Q: What does hybrid DFT (HSE06) give for AsBi3S7Sn (Cm) (remark: doubtful: it includes the strain energy of another functional's geometry)?
A: The mixing energy relative to SnBi4S7 and SnAs4S7 in the Cm structure is 18.42 meV atom⁻¹.